DFT results

crystal  space group  functional  density ρ [g/cm³]  mean nearest-neighbor separation [Å]  lattice parameter along the a axis [Å]  unit-cell parameter c [Å]  average distance from the Ru site to its 12 nearest neighbors [Å]
TiNbRuAl₅  P4/mmm, No. 123  r2SCAN  5.110  2.696  3.813  8.421  2.757